Within r²SCAN, intermetallic MgRhZn₆ in No. 191 is found to have a mean Bader charge (Mg) of 1.60 e, a mean Bader charge (Rh) of -0.92 e and a mean Bader charge (Zn) of -0.11 e.

the thallium barium indium oxide TlBa₂InO₅ in No. 46 was studied in r²SCAN, where its mean Bader charge (Tl) equals 1.38 e, its mean Bader charge (Ba) equals 1.57 e, its mean Bader charge (In) equals 1.93 e and its mean Bader charge (O) equals -1.29 e.

Within r2SCAN+U, the bismuth vanadium oxide BiV₂O₆ in No. 2 is found to have a mean Bader charge (Bi) of 2.11 e, a mean Bader charge (V) of 2.29 e and a mean Bader charge (O) of -1.11 e.

Within r2SCAN+rVV10, SiCl₂ in No. 15 is found to have a mean Bader charge (Si) of 1.50 e and a mean Bader charge (Cl) of -0.75 e.